{"formula": "Cu12InGaSn2", "sg": "P-6m2", "xc": "r2SCAN-L", "remark": "doubtful: it includes the strain energy of another functional's geometry", "formation energy referenced to the P-6m2 phases of Cu6InSn and Cu6GaSn [meV/atom]": 3.253}